r2SCAN gives Y3Rh2Zn9 (Immm) a 450 nm reflectance of 51 %, a 550 nm reflectance of 62 %, a 633 nm reflectance of 69 % and a 650 nm reflectance of 70 %.
r2SCAN+rVV10 gives FeSb2Tb6 (P-62m, #189) a volume per atom of 27.0 Å3/atom.
r2SCAN gives BaFRhSb (P4/nmm, #129) a Fermi-level DOS including spin-orbit effects of 0.35 per eV per atom.
r2SCAN+U+rVV10 gives CoH10N4O8S2 (P-1, #2) a bulk modulus of 48 GPa.
r2SCAN+rVV10 shifted to the HSE06 gap predicts that BrSeZn (P2/m, #10) has an index of refraction at 589 nm for light polarized 33° from the c-axis of 2.19, a refractive index nb at 589 nm of 2.23 and an index of refraction at 589 nm along a principal axis tilted 47° from a of 2.42.
r2SCAN+SOC predicts that La2O6RhY (P21/c, #14) has a r2SCAN band gap with spin-orbit coupling of 2.08 eV.
r2SCAN predicts that FeZnZr6 (I4/mmm, #139) has a principal EFG component Vzz at the Fe site of -1.43 ×10²¹ V/m², a Fe quadrupolar asymmetry parameter ηQ of 0.00, a principal EFG component Vzz at the Zn site of -1.38 ×10²¹ V/m², a Zn quadrupolar asymmetry parameter ηQ of 0.00, a magnitude of the Zn quadrupole coupling constant of 4.06 MHz and a highest-frequency Zn NQR line of 1.22 MHz.
r2SCAN gives Co2Ga3Mn (P4/mmm, #123) a slope of ln(magnetic moment) vs. ln(volume) of 2.84 and a hydrostatic bulk modulus of 128 GPa.
r2SCAN gives MgIrO4 (P21/c) a principal EFG component Vzz at the Mg site of -1.14 ×10²¹ V/m², a Mg quadrupolar asymmetry parameter ηQ of 0.80, a magnitude of the Mg quadrupole coupling constant of 5.50 MHz and a highest-frequency Mg NQR line of 1.50 MHz.
r2SCAN gives CaLi2O7Ta2 (Cmcm, #63) a 5d orbital population per Ta atom (occupied states) of 2.4, a DOS-weighted average of E − E_VBM over occupied Ta 5d states of -3.58 eV, a 2p orbital population per O atom (occupied states) of 5.0 and a DOS-weighted average of E − E_VBM over occupied O 2p states of -2.06 eV.
r2SCAN predicts that Au2NNb3 (P4132, #213) (remark: metallic, and in good metals electrons carry most of the heat) has a K/G of 2.37, a longitudinal sound velocity of 5.33 km/s, a transverse speed of sound of 2.77 km/s, a mean sound velocity vm of 3.10 km/s, a TD of 374 K and a minimum phonon thermal conductivity of 0.99 W m⁻¹ K⁻¹.
r2SCAN+U gives LiO2Ti (P-1, #2) a modulus of elasticity in shear of 66.2 GPa, a modulus of elasticity in tension of 166 GPa, a Poisson's ratio (μ) of 0.26, a calculated density of 3.80 g/cm^3, a hydrostatic bulk modulus of 112 GPa and a universal anisotropy index A^U of 0.97. In the lab, LiO2Ti (Fm-3m) shows a density of 3.8 g/cm³ (powder, cubic, disordered Li and Ti).
r2SCAN+U predicts that Fe3O2F4 (Cmmm) has a net magnetization of 0.11 μ_B/atom.
r2SCAN gives AlNi2 (C2/m, #12) a bandwidth of hyperbolic dispersion of 0.00 eV and an avg. Im ε_inter for λ from 800 to 2500 nm of 37.
r2SCAN gives Ge2La3Zn (Pnma, #62) an average Bader volume per La atom of 26.4 Å3, an average Bader volume per Zn atom of 20.9 Å3 and an average Bader volume per Ge atom of 31.9 Å3.
r2SCAN gives Al9PtSr (P63/mmc, #194) an average Bader volume per Sr atom of 19.8 Å3, an average Bader volume per Pt atom of 38.2 Å3 and an average Bader volume per Al atom of 16.5 Å3.